Ga<sub>2</sub>CoSe<sub>4</sub> [I-4, tetragonal] | DFT (r2SCAN) | mean Bader charge (Co): 0.81 e | mean Bader charge (Ga): 1.06 e | mean Bader charge (Se): -0.73 e